Simulation summary

* AlNi12Sb3 (space group P4/mmm, no. 123): MS-PBEl (remark: doubtful: it includes the strain energy of another functional's geometry) heat of formation -0.24 eV atom⁻¹
* ordered W0.75Mo0.25S2 (space group Imm2, no. 44), at p = 8 GPa: r²SCAN+D3(BJ) hole conductivity effective mass (directional harmonic mean) 0.502 m_e
* C16H11ISe (space group P1): rVV10 heat of formation -0.03 eV atom⁻¹
* Li2HCl (space group R-3m, no. 166): PET-OMat-S (machine-learned potential) (remark: without LO-TO splitting) highest phonon wavenumber at q = 0 (without LO–TO splitting) 743 cm⁻¹
* Sb4N6O (space group Pnnm, no. 58): DFT-r2SCAN Voigt–Reuss–Hill shear modulus 22.68 GPa, modulus of elasticity (Hill average) 60.93 GPa, Voigt-Reuss-Hill Poisson ratio ν_VRH 0.343, isotropic aggregate VP 4.784 km s⁻¹, transverse acoustic velocity vT in polycrystalline form 2.338 km s⁻¹
* Al2In2Sc3N7 (space group R3m, no. 160): DFT-r2SCAN calculated electronic band gap 1.33 eV
* Ba2Ag4Sn3P (space group P-4m2): LAK electronic DOS in a window of about ±0.2 eV centered on the Fermi energy 0.401 states/eV per atom
* KMnF2Cl2 (space group P4/mmm): MACE-MPA-0 (machine-learned potential) B0 39 GPa